Computed values

Formula	Symmetry	Case	Method	Remark	Result
PtV2Se6	C2/m	neutral V interstitial, 27-atom cell, from the pure elements	PET-OMat-S (machine-learned potential)	doubtful: it includes the strain energy of another functional's geometry	defect formation enthalpy ΔHf -0.4 eV
CsGdS₂	R-3m, #166	barium substitutional on cesium, 1/7 substitution	optPBE-vdW	doubtful: it includes the strain energy of another functional's geometry	ΔE_sub -0.3 eV
Ca₂Pd₃Sb₂(100) slab	C2/m, #12	14.9 Å slab	MS-PBEl	-	electronic DOS in a window of about ±0.2 eV centered on the Fermi energy 0.469 states/eV per atom
Au₃Ag₃Al₂	P-62m, #189	-	DFT (r2SCAN)	-	lattice parameter a 7.346 Å; unit cell dimension c 2.891 Å